[r2SCAN+rVV10] Cd4Zn12S15 (space group I-43m): net magnetization = 0.00 μB per atom
[r²SCAN] ScGe (space group P6_3/mmc): net magnetization = 0.00 μB per atom
[r²SCAN] BeAl2SnN4 (space group Pmc2_1): net magnetization = 0.00 μB per atom
[HSE] Li6SbAs (space group I4_1/amd): net magnetization = 0.00 μB per atom
[r²SCAN] HeLu12N6 (space group P-6m2) (remark: the magnetic order is undecided): net magnetization = 0.13 μB per atom
[r²SCAN] ZnFeCr4O8 (space group F-43m) (remark: the magnetic order is undecided): net magnetization = 0.14 μB per atom
[HSE06+D3] Cd2OF2 (space group P-3m1): net magnetization = 0.00 μB per atom
[r²SCAN] ZrNb7In20 (space group Cmcm): net magnetization = 0.00 μB per atom
[r²SCAN] RbMg6AlGe3O13(OH)F (space group P-1): net magnetization = 0.00 μB per atom
[r2SCAN+rVV10] Sn4Ge4Cl3F13 (space group P1): net magnetization = 0.00 μB per atom
[HSEsol] Tl3InTiGeO10 (space group P2_1/m): net magnetization = 0.00 μB per atom
[HSE] BaCu10MnSb4S13 (space group Fmm2): net magnetization = 0.17 μB per atom